formula; case; functional; remark; result
nitrogen on the oxygen site near the interface of a-Al₂O₃ on a-InGaZnO₄; 0.2 Å into the amorphous InGaZnO4 from interface 1; TASK; "one site in one model; a metastable level in HSE06; the glass itself may hold the carrier; includes a wider rearrangement of the stack; an unsure charge correction; its depth differs with its charge; the same calculation in HSE06 missed its lab check"; thermodynamic charge-state transition energy (+7/+6) measured from the valence band top of amorphous InGaZnO₄ 0.59 eV
O_i near the a-SiO₂/a-InGaZnO₄ interface; 4.7 Å into the amorphous InGaZnO4 from interface 1, bonded to 1 Ga + 1 In + 1 O at charge +2, bonded to 2 Ga + 2 In at charge -2; r²SCAN; "one site in one model; a metastable level in HSE06; the glass itself may hold the carrier; includes a wider rearrangement of the stack; the defect moves or rebonds away from this site; not converged with the cell's size; the same calculation in HSE06 missed its lab check"; thermodynamic charge-state transition energy (0/-1) measured from the valence band top of amorphous InGaZnO₄ 1.28 eV
O vacancy with 2 added H atoms near the amorphous HfO₂/amorphous InGaZnO₄ interface; 2.0 Å into the amorphous InGaZnO4 from interface 2; HISS; "one site in one model; one charge is only metastable; the glass itself may hold the carrier; the passivant doesn't stay bonded at the defect; the same calculation in HSE06 missed its lab check"; thermodynamic charge-state transition energy (+4/+3) measured from the valence band top of amorphous InGaZnO₄ 4.01 eV